Computed values

Within rev-vdW-DF2, the reaction SiH3Cl* → SiH3* + Cl* on Si-terminated ZrSi2(021) (axes c < a < b) (remark: not checked against measurements) is found to have a reaction energy (each species adsorbed separately) of -1.56 eV.

Substitutional Be on the Al site in sapphire (alumina) (lowest-energy structure taken separately for each charge) was studied in DD-r2SCAN (remark: the supercell may bias an open shell's anisotropy; not checked against measurements), where its slope of the formation energy with tensile biaxial strain in the (001) plane (charge 0) equals 55 meV/%, its slope of the formation energy with tensile strain under uniaxial stress along [100] (charge 0, minimum over orientations) equals 12 meV/% and its slope of the formation energy with tensile strain under uniaxial stress along [100] (charge 0, maximum over orientations) equals 23 meV/%.

Within HSE06 on r2SCAN geometries, InAs (F-43m) with Se on 3.7% of the As sites (6.6×10²⁰ cm⁻³) (periodic array of neutral dopants, at the undoped r2SCAN+rVV10 lattice, no spin-orbit coupling) (remark: not checked against measurements; the sampled k-points may miss some valleys) is found to have a Fermi level above the conduction band edge of 1.417 eV.

the reaction NbH2(Cp)* → NbH2* + (Cp)* on Si-terminated NbSi2(10-12) was studied in r2SCAN+rVV10//rev-vdW-DF2 (remark: the same calculation in rev-vdW-DF2 missed its lab check; the surface itself rearranges; the path may rise further; only an estimate, as no saddle converged; further bonds break past the saddle), where its activation barrier from the adsorbed reactant equals 3.35 eV.

An In atom (bonded to 5 O; to 6 O without the defect; 2.33 Å from the defect) at an O vacancy (charge +2; the missing O was bonded to 1 In, 2 Ga and 1 Zn; nearest metals Ga at 2.2 Å, Ga at 2.2 Å, In at 2.3 Å, Zn at 2.7 Å and In at 3.3 Å) in InGaZnO4 (amorphous) was studied in LAK on r2SCAN geometries (remark: such values missed their lab check, which had only other elements; a learned potential made the glass), where its quadrupole coupling C_Q of ¹¹⁵In equals -122 MHz.

The reaction AsH3(g) → AsH2* + H* (dissociative adsorption) at the two atoms of one dimer (bare Si and bare Si) on clean Si(001)-2×1, with one Ge atom in the nearest like top site that isn't bonded to the site (2.36 nm² cell) was studied in transition-state theory on r2SCAN+rVV10 (remark: this method missed its lab check on barriers), where its log10 of the rate of crossing the barrier in s⁻¹ (from the gas at 1 Torr, per free site, 600 °C) equals 4.5, its log10 of the rate of crossing the barrier in s⁻¹ (from the gas at 1 Torr, per free site, 800 °C) equals 4.2, its log10 of the rate of crossing the barrier in s⁻¹ (from the gas at 1 Torr, per free site, 1000 °C) equals 4.0, its log10 of the rate constant of crossing the barrier in s⁻¹ (from the adsorbed state, 400 °C) equals 8.8, its log10 of the rate constant of crossing the barrier in s⁻¹ (from the adsorbed state, 600 °C) equals 9.7 and its log10 of the rate constant of crossing the barrier in s⁻¹ (from the adsorbed state, 800 °C) equals 10.2.

The etch step H2O2(g) → H2O (near the surface, with no covalent bond to it) + O (on the site's own Si and its neighbour Si), with the surface's Si-Si parted (the first reaction of H2O2 near the Si-Si back bond of (*Si)(*SiH)2Si(OH)) on H-covered Si(110) with one adatom bound to each topmost Si (in-plane cell area of 1.25 nm²) was studied in transition-state theory on HSE06-D3(BJ)//r2SCAN+rVV10 with a CCSD(T) cluster correction (remark: r2SCAN+rVV10 missed its lab check on barriers; another bond may react more easily), where its log10 of the rate of crossing the barrier in s⁻¹ (from the gas at 1 Torr, per free site, 25 °C) equals -11.7, its log10 of the rate of crossing the barrier in s⁻¹ (from the gas at 1 Torr, per free site, 250 °C) equals -5.9, its log10 of the rate of crossing the barrier in s⁻¹ (from the gas at 1 Torr, per free site, 600 °C) equals -2.6, its log10 of the rate constant of crossing the barrier in s⁻¹ (from the adsorbed state, 25 °C) equals -5.8, its log10 of the rate constant of crossing the barrier in s⁻¹ (from the adsorbed state, 250 °C) equals 1.9 and its log10 of the rate constant of crossing the barrier in s⁻¹ (from the adsorbed state, 600 °C) equals 6.1.

An O atom (bonded to 1 In, 1 Ga and 1 Zn; 2.94 Å from the defect) at interstitial H (charge -1; as H on metal; nearest metals Zn at 1.7 Å, In at 1.9 Å, Ga at 2.9 Å, Zn at 3.4 Å and Zn at 3.5 Å) in amorphous oxide with a metal composition of In:Ga:Zn = 1:1:2 was studied in DFT (r2SCAN) (remark: such values missed their lab check; a learned potential made the glass; usually not the lowest form at this charge), where its quadrupole coupling C_Q of ¹⁷O equals 5.33 MHz and its field-gradient asymmetry η equals 0.50.

Within DFT (r2SCAN), Cl solute at the Σ13 (510)/[001] symmetrical tilt grain boundary of fcc Cu (one impurity atom per 0.98 nm²) (remark: this method missed its lab check) is found to have a segregation energy from a substitutional site in bulk Cu (negative if bound) (most stable site) of -1.40 eV.

Within transition-state theory on HSE06-D3(BJ)//r2SCAN+rVV10, ethanol adsorbed on model native oxide of Mo: a-MoO3, 4.1 OH nm⁻² (in-plane cell area 1.46 nm², pressure of the gas 10 Pa) (remark: not checked against measurements; one patch of a glass that a learned potential made) is found to have a log10 of the equilibrium fractional coverage by the intact molecule, ignoring reactions (250 °C) of -3.3.

An O atom (bonded to 2 In and 2 Zn; 2.71 Å from the defect) at an O vacancy holding two H (charge +2; as one H on metal and a hydroxyl; the missing O was bonded to 2 In and 2 Zn; nearest metals Zn at 2.0 Å, In at 2.1 Å, In at 2.6 Å, Zn at 3.0 Å and Zn at 3.0 Å) in amorphous ternary oxide containing indium and zinc in a mole ratio of 1 to 2 was studied in LAK on r2SCAN geometries (remark: such values missed their lab check; a learned potential made the glass), where its quadrupole coupling C_Q of ¹⁷O equals 1.71 MHz.

Within r2SCAN on PBEsol geometries, a random distribution of P on the Al sublattice of cubic aluminum (Al) (space group Fm-3m, cubic) (5.8 defects per 100 lattice sites) is found to have a density of states at the Fermi level of 0.36 states/(eV atom).